alpha-cristobalite SiO2 (101) surface, single silanol coverage 4.9 /nm², reaction O-Co(C5H5)* + H2O → O-Co(OH)* + CpH (co-reactant's ligand exchange; following O-H* + CoCp2 → O-Co(C5H5)* + CpH; the grafted Co is bonded to one O and one OH of the surface), 1.63 nm² surface cell / RPBE//r2SCAN+rVV10 (remark: not checked against measurements; its electronic state is in doubt; the reference surface isn't in its lowest form; the reference surface relaxed to a lower form) / reactant adsorption energy (negative if bound): -0.60 eV